In0.5Al0.5As/In0.1875Ga0.8125Sb on In0.75Al0.25As(110); HSE06 + spin-orbit coupling; E_c(In₀.₁₈₇₅Ga₀.₈₁₂₅Sb) - E_c(In₀.₅Al₀.₅As) 0.302 eV; E_v(In₀.₅Al₀.₅As) - E_v(In₀.₁₈₇₅Ga₀.₈₁₂₅Sb) -1.08 eV; computed energy gap of In₀.₅Al₀.₅As 1.16 eV; computed energy gap of In₀.₁₈₇₅Ga₀.₈₁₂₅Sb 0.382 eV
In₀.₁₂₅Ga₀.₈₇₅As₀.₂₅Sb₀.₇₅/Al₀.₇₅Ga₀.₂₅As₀.₀₆₂₅Sb₀.₉₃₇₅ interface (substrate: InAs(001)); HSE06 + spin-orbit coupling; E_c(Al₀.₇₅Ga₀.₂₅As₀.₀₆₂₅Sb₀.₉₃₇₅) - E_c(In₀.₁₂₅Ga₀.₈₇₅As₀.₂₅Sb₀.₇₅) 0.752 eV; E_v(In₀.₁₂₅Ga₀.₈₇₅As₀.₂₅Sb₀.₇₅) - E_v(Al₀.₇₅Ga₀.₂₅As₀.₀₆₂₅Sb₀.₉₃₇₅) 0.276 eV; computed energy gap of In₀.₁₂₅Ga₀.₈₇₅As₀.₂₅Sb₀.₇₅ 0.344 eV; computed energy gap of Al₀.₇₅Ga₀.₂₅As₀.₀₆₂₅Sb₀.₉₃₇₅ 1.37 eV
GaSb/In₀.₆₂₅Al₀.₁₂₅Ga₀.₂₅As interface (substrate: GaSb(110)); HSE06 + spin-orbit coupling; E_c(In₀.₆₂₅Al₀.₁₂₅Ga₀.₂₅As) - E_c(GaSb) -0.909 eV; E_v(GaSb) - E_v(In₀.₆₂₅Al₀.₁₂₅Ga₀.₂₅As) 0.546 eV; computed energy gap of GaSb 0.593 eV; computed energy gap of In₀.₆₂₅Al₀.₁₂₅Ga₀.₂₅As 0.230 eV
SrGeO₃/CaZrO₃ interface (substrate: SrTiO₃(001)); a dielectric-dependent hybrid + spin-orbit coupling (remark: this method failed a lab check: barrier for electrons); E_c(CaZrO₃) - E_c(SrGeO₃) 3.69 eV
In0.625Ga0.375As/Al0.625Ga0.375As0.3125Sb0.6875 on InP(001); HSE06 + spin-orbit coupling; E_c(Al₀.₆₂₅Ga₀.₃₇₅As₀.₃₁₂₅Sb₀.₆₈₇₅) - E_c(In₀.₆₂₅Ga₀.₃₇₅As) 1.05 eV; E_v(In₀.₆₂₅Ga₀.₃₇₅As) - E_v(Al₀.₆₂₅Ga₀.₃₇₅As₀.₃₁₂₅Sb₀.₆₈₇₅) -0.307 eV; computed energy gap of In₀.₆₂₅Ga₀.₃₇₅As 0.536 eV; computed energy gap of Al₀.₆₂₅Ga₀.₃₇₅As₀.₃₁₂₅Sb₀.₆₈₇₅ 1.28 eV
Cd0.75Zn0.25Se/Zn0.5Mg0.5Se0.625Te0.375 interface (substrate: Cd0.75Zn0.25Se(001)); HSE06 + spin-orbit coupling; E_c(Zn0.5Mg0.5Se0.625Te0.375) - E_c(Cd0.75Zn0.25Se) 0.913 eV; E_v(Cd0.75Zn0.25Se) - E_v(Zn0.5Mg0.5Se0.625Te0.375) -0.0580 eV; computed energy gap of Cd0.75Zn0.25Se 1.54 eV; computed energy gap of Zn₀.₅Mg₀.₅Se₀.₆₂₅Te₀.₃₇₅ 2.39 eV
In₀.₅₆₂₅Al₀.₁₈₇₅Ga₀.₂₅As/In₀.₁₈₇₅Al₀.₅Ga₀.₃₁₂₅As₀.₂₅Sb₀.₇₅ interface (substrate: InP(001)); HSE06 + spin-orbit coupling; E_c(In₀.₁₈₇₅Al₀.₅Ga₀.₃₁₂₅As₀.₂₅Sb₀.₇₅) - E_c(In₀.₅₆₂₅Al₀.₁₈₇₅Ga₀.₂₅As) 0.834 eV; E_v(In₀.₅₆₂₅Al₀.₁₈₇₅Ga₀.₂₅As) - E_v(In₀.₁₈₇₅Al₀.₅Ga₀.₃₁₂₅As₀.₂₅Sb₀.₇₅) -0.613 eV; computed energy gap of In₀.₅₆₂₅Al₀.₁₈₇₅Ga₀.₂₅As 0.882 eV; computed energy gap of In₀.₁₈₇₅Al₀.₅Ga₀.₃₁₂₅As₀.₂₅Sb₀.₇₅ 1.10 eV
InAs/Al₀.₇₅Ga₀.₂₅As₀.₅₆₂₅Sb₀.₄₃₇₅ interface (substrate: InP(001)); HSE06 + spin-orbit coupling; E_c(Al₀.₇₅Ga₀.₂₅As₀.₅₆₂₅Sb₀.₄₃₇₅) - E_c(InAs) 1.11 eV; E_v(InAs) - E_v(Al₀.₇₅Ga₀.₂₅As₀.₅₆₂₅Sb₀.₄₃₇₅) 0.114 eV; computed energy gap of InAs 0.319 eV; computed energy gap of Al₀.₇₅Ga₀.₂₅As₀.₅₆₂₅Sb₀.₄₃₇₅ 1.54 eV
AlSb/AlAs0.5Sb0.5 on GaSb(001); HSE06 + spin-orbit coupling; E_c(AlAs₀.₅Sb₀.₅) - E_c(AlSb) -0.336 eV; E_v(AlSb) - E_v(AlAs₀.₅Sb₀.₅) 0.200 eV; computed energy gap of AlSb 1.46 eV; computed energy gap of AlAs₀.₅Sb₀.₅ 1.32 eV
Ge/ZnSe on Ge(110); HSE06 + spin-orbit coupling (remark: this method failed a lab check: barrier for electrons); E_c(ZnSe) - E_c(Ge) 0.0484 eV; vs experiment: the interface of Ge with ZnSe: conduction band offset 0.51 eV (in size, average value, amorphous and crystalline Ge, photoemission)
In₀.₁₈₇₅Al₀.₁₂₅Ga₀.₆₈₇₅As/Ga₀.₈₇₅In₀.₁₂₅As interface (substrate: GaAs(001)); HSE06 + spin-orbit coupling; E_c(Ga0.875In0.125As) - E_c(In0.1875Al0.125Ga0.6875As) -0.0940 eV; E_v(In0.1875Al0.125Ga0.6875As) - E_v(Ga0.875In0.125As) -0.0461 eV; computed energy gap of In₀.₁₈₇₅Al₀.₁₂₅Ga₀.₆₈₇₅As 1.23 eV; computed energy gap of Ga0.875In0.125As 1.09 eV
In₀.₃₁₂₅Ga₀.₆₈₇₅As₀.₇₅Sb₀.₂₅/In₀.₁₂₅Al₀.₅₆₂₅Ga₀.₃₁₂₅As₀.₃₇₅Sb₀.₆₂₅ interface (substrate: InP(001)); HSE06 + spin-orbit coupling; E_c(In₀.₁₂₅Al₀.₅₆₂₅Ga₀.₃₁₂₅As₀.₃₇₅Sb₀.₆₂₅) - E_c(In₀.₃₁₂₅Ga₀.₆₈₇₅As₀.₇₅Sb₀.₂₅) 0.869 eV; E_v(In₀.₃₁₂₅Ga₀.₆₈₇₅As₀.₇₅Sb₀.₂₅) - E_v(In₀.₁₂₅Al₀.₅₆₂₅Ga₀.₃₁₂₅As₀.₃₇₅Sb₀.₆₂₅) -0.0698 eV; computed energy gap of In₀.₃₁₂₅Ga₀.₆₈₇₅As₀.₇₅Sb₀.₂₅ 0.495 eV; computed energy gap of In₀.₁₂₅Al₀.₅₆₂₅Ga₀.₃₁₂₅As₀.₃₇₅Sb₀.₆₂₅ 1.29 eV
Cd₀.₅Zn₀.₅Se/Mg₀.₇₅Zn₀.₂₅Se interface (substrate: Zn₀.₆₂₅Cd₀.₃₇₅Se(001)); HSE06 + spin-orbit coupling; E_c(Mg0.75Zn0.25Se) - E_c(Cd0.5Zn0.5Se) 0.739 eV; E_v(Cd0.5Zn0.5Se) - E_v(Mg0.75Zn0.25Se) 0.652 eV; computed energy gap of Cd0.5Zn0.5Se 1.74 eV; computed energy gap of Mg0.75Zn0.25Se 3.14 eV
Ga0.75In0.25As/GaSb0.25As0.75 interface (substrate: GaSb0.25As0.75(001)); HSE06 + spin-orbit coupling; E_c(GaSb0.25As0.75) - E_c(Ga0.75In0.25As) 0.224 eV; E_v(Ga0.75In0.25As) - E_v(GaSb0.25As0.75) -0.233 eV; computed energy gap of Ga0.75In0.25As 0.871 eV; computed energy gap of GaSb0.25As0.75 0.863 eV
Al₀.₅Ga₀.₅As₀.₅P₀.₅/MgS interface (substrate: GaAs(110)); HSE06 + spin-orbit coupling (remark: this method failed a lab check: barrier for electrons); E_c(MgS) - E_c(Al₀.₅Ga₀.₅As₀.₅P₀.₅) 0.217 eV
ZnSe/Hg₀.₂₅Zn₀.₇₅S₀.₅Se₀.₅ interface (substrate: GaAs(001)); HSE06 + spin-orbit coupling; E_c(Hg₀.₂₅Zn₀.₇₅S₀.₅Se₀.₅) - E_c(ZnSe) -0.556 eV; E_v(ZnSe) - E_v(Hg₀.₂₅Zn₀.₇₅S₀.₅Se₀.₅) 0.0867 eV; computed energy gap of ZnSe 2.32 eV; computed energy gap of Hg₀.₂₅Zn₀.₇₅S₀.₅Se₀.₅ 1.85 eV